| compound | space group | system | method | remark | harmonic mean of the directional hole effective masses [m_e] |
|---|---|---|---|---|---|
| monoclinic Mg2CdZnS3O | Pm, #6 | - | r2SCAN | - | 0.707 |
| Ga2SeS | C2/m | sheet, 2 layers | r²SCAN+rVV10 | - | 3.787 |
| rhombohedral GeSb2SeTe3 | R3m, #160 | - | rev-vdW-DF2 | doubtful: the gap is so narrow that the bands may be inverted | 0.109 |
| InAlO3 | R3m | - | WC | doubtful | 1.469 |